Sc on Si's site in α-quartz SiO2 (space group P3221) (charge 0, spin 1/2, about C1 symmetry) was studied in DD-PBE0 on HSE06 geometries (remark: HSE06, which gave the structure, may spread the hole too far), where its net spin on all the O atoms equals 1.02 electrons, its net spin on all the Sc atoms equals -0.01 electrons and its net spin on all the Si atoms equals -0.01 electrons.